Simulation summary

## Bi1 Sb1 Se2 Te1, 2D form
MACE-MPA-0 (machine-learned potential) results
remark: doubtful: the cell and its end members may not have kept one structure
E_mix (reference: Bi2Se2Te and Sb2Se2Te sheets of the same type): -5.849 meV/atom